Calculated properties

MoNiSi (molybdenum nickel silicide) [Cmcm, no. 63] by DFT (r2SCAN) → calculated density 8.33 g/cm3, energy relative to competing phases -61 meV atom⁻¹, cohesive energy (E_coh) 5.50 eV per atom, density of states at the Fermi level 0.52 per eV per atom
HfReB4 (hafnium rhenium boride) [Cmmm, no. 65] by DFT (r2SCAN) → bulk modulus B0 284 GPa
BaCoN (barium cobalt nitride) [Pnma, no. 62] by DFT (r2SCAN) → maximum on-site magnetic moment 1.46 Bohr magnetons, magnetic polarization J 0.00 T, Fermi-level spin polarization magnitude 0.0 %
NaB2F7 [P21, no. 4] by DFT-PBE → V/N 16.5 Å³/atom